DFT results

HSE06 hybrid DFT run on Ge3Te4 [R-3m, rhombohedral], Co at the Ge position (site 1 of 2), on 1 of 12 sublattice sites (remark: doubtful: it includes the strain energy of another functional's geometry) finished: substitution energy E_sub = -0.88 eV
PET-OMat-S (machine-learned potential) run on WZ indium phosphide, Ni at the In position, on 1 of 18 sublattice sites finished: substitution energy E_sub = 1.55 eV
PET-MAD-S 1.6+D3(BJ) (machine-learned potential) run on In3P2As [Pmm2, orthorhombic], Sb at the As position, on 1 of 4 sublattice sites finished: substitution energy E_sub = 0.60 eV
PET-MAD-S 1.6 (machine-learned potential) run on NiAs-type aluminum phosphide, Sn at the Al position, on 1 of 36 sublattice sites finished: substitution energy E_sub = 1.59 eV
PET-OMat-S (machine-learned potential) run on Nb3S4 [P63/m], Ag substituting for Nb, 1 in 12 finished: substitution energy E_sub = 3.06 eV
AM05 run on BaCu3InS4 [Ama2, orthorhombic], Al at the In position, on 1 of 4 sublattice sites (remark: doubtful: it includes the strain energy of another functional's geometry) finished: substitution energy E_sub = -1.29 eV
rVV10 run on MnPdTe2 [R3m, rhombohedral], P at the Te position (next to 3 Mn and 1 Pd), on 1 of 14 sublattice sites finished: substitution energy E_sub = 0.28 eV
DFT (PBEsol) run on SrMgPd2Ga [I-4m2, tetragonal], Al at the Ga position, on 1 of 5 sublattice sites finished: substitution energy E_sub = -0.05 eV
r2SCAN+rVV10 run on Pb3S2Se [C2/c, monoclinic], Sb at the Se position, on 1 of 6 sublattice sites (remark: doubtful) finished: substitution energy E_sub = 1.92 eV
DFT (PBEsol) run on Rh4NiZnIn2 [P4/mmm, tetragonal], Hg at the Zn position, on 1 of 4 sublattice sites finished: substitution energy E_sub = 1.10 eV
PET-MAD-S 1.6 (machine-learned potential) run on YNiIn [P31m, trigonal], Ti at the Y position, on 1 of 9 sublattice sites finished: substitution energy E_sub = 1.11 eV
DFT (PBEsol) run on ScIn [P4/mmm, tetragonal], Zr at the Sc position, on 1 of 16 sublattice sites finished: substitution energy E_sub = 0.29 eV